Q: What does r2SCAN+U give for Li2CoInO4 (lithium cobalt indium oxide) (P4122, no. 91)?
A: The mean atomic volume is 9.2 A^3/atom.